Simulation summary

WCo<sub>2</sub>Al (110) surface in P4/mmm, d<sub>slab</sub> = 7.6 Å
functional: r²SCAN+rVV10
average DOS within approximately ±0.2 eV of the Fermi level: 0.846 states/eV per atom

SrTl, (110) film, about 8 Å thick, with Ba for the outermost Sr
functional: DFT (PBEsol)
remark: doubtful
average DOS within approximately ±0.2 eV of the Fermi level: 0.545 states/eV per atom

MoCoNi<sub>2</sub>, (001)-oriented film, ~8 Å slab cut parallel to {0001} of the hexagonal parent structure, with Pt occupying the outermost Co sites
functional: BEEF-vdW
average DOS within approximately ±0.2 eV of the Fermi level: 0.816 states/eV per atom

CaHf<sub>4</sub>Zn<sub>5</sub> in P4/mmm
functional: r²SCAN-L
average DOS within approximately ±0.2 eV of the Fermi level: 0.387 states/eV per atom

Y<sub>3</sub>Cu<sub>2</sub> (100) surface in Cmmm, d<sub>slab</sub> = 6.6 Å
functional: optB88-vdW
average DOS within approximately ±0.2 eV of the Fermi level: 1.403 states/eV per atom

Zr<sub>2</sub>MoB<sub>6</sub> in P6/mmm
functional: HSE06 hybrid DFT
average DOS within approximately ±0.2 eV of the Fermi level: 0.225 states/eV per atom

Mo<sub>2</sub>C (11-20) surface in R-3m, d<sub>slab</sub> = 5.9 Å
functional: DFT-LDA
average DOS within approximately ±0.2 eV of the Fermi level: 0.885 states/eV per atom

Pd5Cu4 in I4/mmm, (110) surface, 11.4 Å film
functional: r2SCAN meta-GGA
average DOS within approximately ±0.2 eV of the Fermi level: 0.704 states/eV per atom